| Compound | Space group | Method | Volume per atom [Å³ per atom] |
|---|---|---|---|
| lanthanum yttriate | Ibca | r2SCAN | 17 |